{"formula": "α-quartz-type beryllium difluoride", "xc": "DFT-r2SCAN", "E(VB) − E(VB−1) [eV]": 0.00}